DFT results

Ba2AgZnN (P21/m, monoclinic) by r²SCAN+rVV10 => magnetisation 0.035 T, spin polarisation at Fermi level -3 %